DFT results

Formula; Symmetry; Method; Volume [Å³ per atom]
Bi1 Br5 Pb1; P2₁/m; r²SCAN+rVV10; 32.3
Sr3In2Sn2; C2/m; r2SCAN; 34.1